Computed values

Formula, Space group, Case, Method, Remark, Ballistic-limit G/W [G₀/nm], G_ballistic/A [×10¹⁵ S/m²], Specific ballistic conductance (G/A) divided by its bulk value, σ/σ_bulk (same constant τ)
Ir, Fm-3m, "free-standing 0.89 nm thick (111) film, 4 atomic layers, 300 K, current along [10-1]", PBEsol on rescaled r²SCAN geometries, not checked against measurements, 19.0, 1.67, 0.815, 0.647